Compound & Symmetry & Functional & Remark & Result \\
\hline
Zr2Sn & P63/mmc & OFR2 & doubtful & average DOS within approximately ±0.2 eV of the Fermi level 0.352 states/eV per atom \\
In$_3$Al$_2$GaN$_5$Sb & Cm, monoclinic & PET-OMat-S (machine-learned potential) & - & E$_{form}$ -0.3 eV atom⁻¹ \\
SrW$_2$O$_6$ & C2/m, monoclinic & LDA & - & theoretical minimum vertical band gap 1.304 eV \\
Rb$_2$PdHg$_2$Cl$_8$ & C2/m, monoclinic & GGA-PBEsol & doubtful & harmonic mean of the directional hole effective masses 2.750 mₑ \\